1. NiRu2Nb (P4/mmm, tetragonal): MACE-MPA-0 (machine-learned potential) formation energy from the elements -0.18 eV atom⁻¹
2. Pt3Hf2Si4 (P-3m1, trigonal): PET-OMat-S (machine-learned potential) formation energy from the elements -0.57 eV atom⁻¹
3. Mn5B2Si (I4/mcm): r2SCAN (remark: doubtful: it includes the strain energy of another functional's geometry) formation energy from the elements -0.33 eV atom⁻¹
4. Nb4CoNi3Si4 (Pm): r2SCAN formation energy from the elements -0.74 eV atom⁻¹
5. GaAlTa6P (P-6, hexagonal): PBEsol formation energy from the elements -0.41 eV atom⁻¹
6. AlCu2BS4 (P1, triclinic): HSE06 formation energy from the elements -0.63 eV atom⁻¹
7. Zn3SrBa3H14 (P31m, trigonal): PBEsol formation energy from the elements -0.29 eV atom⁻¹
8. LuRu2GaC (Cmcm): vdW-DF2 (remark: doubtful: it includes the strain energy of another functional's geometry) formation energy from the elements -0.23 eV atom⁻¹
9. Ga2Sr3O6 (I4/mmm, tetragonal): vdW-DF formation energy from the elements -2.64 eV atom⁻¹
10. La2ZnC2 (I4/mmm, tetragonal): r2SCAN formation energy from the elements -0.18 eV atom⁻¹
11. InGaAlSe3 (Cm): rev-vdW-DF2 formation energy from the elements -0.58 eV atom⁻¹
12. PtCu2Ti (P4/mmm, tetragonal): PET-OMat-S (machine-learned potential) formation energy from the elements -0.29 eV atom⁻¹